Computed values

* CaCuO2 [Cmmm]: HSE cell volume per atom 11.8 A^3/atom
* VScF₆ [#225]: r2SCAN+U calculated E_g 1.76 eV
* zinc-blende AlN: r²SCAN ΔH_f -1.61 eV atom⁻¹; vs observed: AlN (hexagonal, P63mc): formation enthalpy -318 kJ/mol (298 K)
* CoFeC₂N₆H₁₂S₄ [#1]: r2SCAN+rVV10 shear modulus 7 GPa, Young's modulus 19 GPa
* V3In2Sn5 [Amm2]: r²SCAN ΔH_f 0.08 eV atom⁻¹
* Ac₂O₂Se (103) surface [#139]: r2SCAN+rVV10 specific surface energy 0.85 J/m^2
* ZnSr₂SiS₅ [#4]: r²SCAN ΔH_f -1.52 eV atom⁻¹
* Y3SnAs2 [P-3m1]: r²SCAN magnetization M 0.00 μB/atom